Calculated properties

When a Zn atom (bonded to 4 O at 1.91 to 2.05 Å) (the higher in coupling of 2 such) in In-Zn-O in the amorphous phase (In:Zn at. ratio 1:5) (defect-free, melt-quenched sample 4) is calculated with LAK on r²SCAN geometries (remark: such values missed their lab check; a learned potential made the glass), the ⁶⁷Zn quadrupolar coupling constant C_Q is 23.6 MHz.